Simulation summary

When monoclinic ordered Mo0.5W0.5SSe0.75Te0.25 (space group Pm) (2/2 superlattice) is calculated with r2SCAN+D3(BJ), the average nearest-neighbor distance around Mo (CN = 6) is 2.489 Å and the average nearest-neighbor distance around W (CN = 6) is 2.494 Å.